DFT results

compound; space group; system; theory; remark; result
trigonal Pt₇Pd₂(0001) surface; P3̄1m, trigonal; 6.8 Å film; HSE06; doubtful: it includes the strain energy of another functional's geometry; γ_surf 1.58 J m-2
monoclinic Pt₃SeS₅; Cm, monoclinic; 2D sheet, 1 layer; HSE06+D3; -; "mean nearest-neighbor separation 2.381 Å; thickness excluding van der Waals radii 2.640 Å; cell length a 3.536 Å; b-axis lattice constant 18.38 Å"
tetragonal Fe₃Co₂Pd; P4/mmm, tetragonal; -; r2SCAN+rVV10; -; "N(E) within ~0.2 eV of EF 0.426 states/eV per atom; spin polarisation of the electronic states near the Fermi level -43.07 %; highest spin moment of any atom 3.199 Bohr magnetons"
monoclinic Hg₂Zn₂S₃Se(010) surface; Cm, monoclinic; 8.0 Å film; HSE06; -; valence band maximum below the vacuum level 6.44 eV
Rh3In2S2; R-3m; -; AM05; -; heat of formation -0.51 eV/atom
tetragonal CuFeSb(100) surface; P4/nmm, tetragonal; 7.7 Å film; HSE06; doubtful: it includes the strain energy of another functional's geometry; γ_surf 1.01 J m-2
B2 IrAl; -; -; SCAN; -; N(E) within ~0.4 eV of EF 0.326 states/eV per atom
stannite Cu₂HgGeS₄; I4̄2m, tetragonal; substitutional vanadium impurity at the Hg site, 1 in 5; PBEsol+DMFT; -; "long-time d-shell moment in the paramagnet (maximum over sites) 2.901 Bohr magnetons; largest equal-time local magnetic moment of any d shell 3.065 Bohr magnetons"